DFT results

Calculations on Pt with PBE yield a bulk modulus B of 254 GPa. Experimentally, it has a bulk modulus of 278.3 GPa (300 K).
With PBE, we obtain for tetragonal TiTaNbNi9 (P4mm) a formation energy of -0.27 eV atom⁻¹.
Calculations on cubic HfTa3C4 (Pm-3m) (biaxially strained by +1% in the (111) plane) with SevenNet-0 (machine-learned potential) yield a lowest q = 0 optical phonon frequency ν_opt (minus sign if imaginary) of 51.78 cm-1.
Calculations on rhombohedral Fe5Ni (R-3m) (biaxially strained by -1.6% in the (11-20) plane) with PBE yield a DOS within ~0.2 eV of EF of 0.978 states/eV per atom, a degree of spin polarisation around EF of -49.62 %, a max. atomic spin moment ms of 2.803 μB, an energy relative to the unstrained structure of 2.693 meV/atom and an average in-plane stress (σxx + σyy)/2 (tensile > 0) of -1.890 GPa.
Calculations on Mg6SSe4Te (P3m1) with PET-OMat-S (machine-learned potential) yield a lowest q = 0 optical phonon frequency ν_opt (minus sign if imaginary) of 26.24 cm-1.
Calculations on PbSnSeTe (P4/mmm) (-1% uniaxial strain along [110]) with LDA yield a strain averaged over the two transverse directions of 0.039 %.
With LDA, we obtain for monoclinic Al4As3Sb (Cm) (+4.5% (010) biaxial strain, out-of-plane dimension fixed) an electron effective mass of 0.08 m₀.
Calculations on hexagonal Ni3N with PBE yield a volume of 9.9 Å3/atom.
With PBE0@PBE, we obtain for GeSiO4 (Cmmm) (-1.5% biaxial strain in the (001) plane) a computed band gap Eg of 5.49 eV.
With PW91, we obtain for rhombohedral GaInAsBi (R3m) a computed band gap Eg of 0.00 eV.
Calculations on monoclinic SnSi7C8 (Pm) with GFN1-xTB (tight binding) yield a volume of 11.5 Å3/atom.
Calculations on K2NiF4-type Sr2ZrO4 (at p = 4 GPa) with PBE yield a c33 of 248.8 GPa, a c44 of 60.33 GPa, a ν (Hill average) of 0.276, an isotropic aggregate VP of 6.715 km s⁻¹, a shear sound speed (polycrystalline) of 3.733 km s⁻¹ and a Debye temperature from elastic constants of 498.4 K.
Calculations on rhombohedral CaAg4Cd2Sn (R-3m) with PBE yield a volume of 21.8 Å3/atom.
Calculations on rhombohedral double perovskite Ba2BiTaO6 (biaxially strained by -1.6% in the (0001) plane) with SevenNet-0+D3(BJ) (machine-learned potential) yield a lowest q = 0 optical phonon frequency ν_opt (minus sign if imaginary) of -56.13 cm-1.
With PBEsol, we obtain for orthorhombic Fe3CoPt3Ni5 (Pmm2) (biaxially strained by +3% in the (001) plane) a net magnetization of 1.23 μ_B/atom.
With PBE, we obtain for monoclinic SbGaPAs (Pm) a DOS within ~0.4 eV of EF of 0.201 states/eV per atom.
With PET-OMat-S (machine-learned potential), we obtain for tetragonal HfZrIn6 (I4mm) a volume of 22.9 Å3/atom.
With LDA, we obtain for orthorhombic Sn5GeSi4 (Imm2) (biaxially strained by -3% in the (001) plane) a volume of 25.6 Å3/atom.
With PET-OMat-S (machine-learned potential), we obtain for rhombohedral Ga3Sb2PAs4 (R3m) a volume of 27.7 Å3/atom.
Calculations on Bi2SbGaTe6 (Cm) (-1.5% biaxial strain in the (100) plane) with r2SCAN+rVV10 yield a computed band gap Eg of 0.00 eV.
Calculations on zinc-blende InP (F-43m) with LDA yield a computed band gap Eg of 0.51 eV. Measurements on InP (F-43m) find a band gap of 1.3 eV (300 K).
Calculations on hexagonal SrPbP (P-6m2) (at p = 6 GPa) with PET-OMat-S (machine-learned potential) yield a volume of 26.1 Å3/atom.
Calculations on hexagonal Hf7V (P-6m2) with PBE (remark: doubtful) yield a DOS within ~0.2 eV of EF of 1.228 states/eV per atom.
Calculations on MgZn (P-6m2) (+0.75% biaxial strain in the (0001) plane) with PET-MAD-S 1.6 (machine-learned potential) yield an energy relative to the unstrained structure of 0.622 meV/atom and an average in-plane stress (σxx + σyy)/2 (tensile > 0) of 0.729 GPa.